DFT results

DFT-HSE06 run on gallium nitride GaN, Fe_{Ga}-Be_{i} associate, charge +2, spin 5/2, about Cs symmetry, nucleus: Ga with 4 N at 1.94 to 1.96 Å, 3.22 Å from the atom with the most spin, mean of 2 alike finished: quadrupole coupling eQVzz/h of ⁶⁹Ga = 5.17 MHz, field-gradient asymmetry η = 0.55, net spin on the atom (in its Voronoi cell) = 0.009 electrons, net s spin on the atom (in its PAW sphere) = 0.002 electrons, net p spin on the atom (in its PAW sphere) = 0.005 electrons, net d spin on the atom (in its PAW sphere) = 0.004 electrons